First-principles data

PN2Cl5 (No. 1) by rev-vdW-DF2 => conduction-band effective mass 2.54 m_e
Sr2Ba2As2O (No. 139) by DFT-LDA => conduction-band effective mass 0.16 m_e
SrLi2Na2P2 (No. 166) by PBEsol+D3(BJ) => conduction-band effective mass 0.38 m_e
NaBaScWO6 (F-43m) by GGA-PBEsol (remark: doubtful) => conduction-band effective mass 0.59 m_e
Ag3SO4F (P-43m) by r²SCAN => conduction-band effective mass 0.43 m_e
CdAg2SiS4 (No. 121) by r²SCAN => conduction-band effective mass 0.21 m_e
LaH2I (No. 164) by r2SCAN+rVV10+SOC => conduction-band effective mass 0.95 m_e
AlIn3O6 (No. 146) by HSE => conduction-band effective mass 0.25 m_e
Zn3Mg2Se2Te3 (No. 160) by GGA-PBEsol => conduction-band effective mass 0.14 m_e
PbPt3Ti3Si2 (No. 44) by r²SCAN (remark: doubtful) => conduction-band effective mass 0.77 m_e
TiBi2ZnO6 (No. 146) by r2SCAN+D3(BJ)-ATM => conduction-band effective mass 1.39 m_e
Tl3SeCl (No. 12) by r²SCAN => conduction-band effective mass 0.40 m_e
Tl3TeI (No. 12) by r2SCAN+rVV10 => conduction-band effective mass 0.33 m_e
PbSn4O9 (C2) by GGA-PBEsol => conduction-band effective mass 1.65 m_e
MoCa2SeO8 (No. 82) by DFT-LDA (remark: doubtful) => conduction-band effective mass 5.35 m_e
Sn2CdCaO6 (No. 44) by r²SCAN => conduction-band effective mass 0.26 m_e
SnC2N2O2 (No. 2) by mBJ => conduction-band effective mass 2.01 m_e
strontium metavanadate (No. 12) by GGA-PBEsol (remark: doubtful) => conduction-band effective mass 5.25 m_e
TlK2RbI4 (No. 10) by HSE (remark: doubtful) => conduction-band effective mass 0.53 m_e
ScLuRb2S4 (No. 10) by GGA-PBEsol (remark: doubtful) => conduction-band effective mass 0.59 m_e
Mg3O2Se (No. 9) by mBJ => conduction-band effective mass 0.33 m_e
CdTlNaSe2 (No. 12) by optB88-vdW => conduction-band effective mass 0.21 m_e
InK4I5 (No. 87) by r²SCAN => conduction-band effective mass 0.45 m_e
ZrSn3Se8 (No. 164) by GGA-PBEsol => conduction-band effective mass 0.44 m_e
HfS2Cl2 (No. 2) by rVV10 (remark: doubtful) => conduction-band effective mass 2.77 m_e
IrTeCl (No. 156) by DFT-LDA => conduction-band effective mass 0.91 m_e
SrBaNa2As2 (No. 115) by N12 => conduction-band effective mass 0.17 m_e
Au2ThCs2Se4 (No. 12) by HSE => conduction-band effective mass 0.51 m_e
InTaF6 (No. 225) by r2SCAN+SOC => conduction-band effective mass 3.90 m_e
Pb2TeCl2 (No. 166) by vdW-DF3-opt2 => conduction-band effective mass 0.23 m_e
TiSi3C4 (No. 156) by r²SCAN => conduction-band effective mass 0.92 m_e
SnCaSe2 (No. 166) by r²SCAN => conduction-band effective mass 0.23 m_e